amorphous-phase InGaZnO4, O atom (bonded to 2 In and 1 Ga; 3.04 Å from the defect) at an O vacancy (charge +2; the missing O was bonded to 2 In and 1 Zn; nearest metals In at 2.2 Å, Ga at 2.4 Å, Zn at 2.7 Å, Ga at 3.0 Å and In at 3.0 Å) by HSE06 on r²SCAN geometries (remark: such values missed their lab check; a learned potential made the glass) → ¹⁷O C_Q 6.11 MHz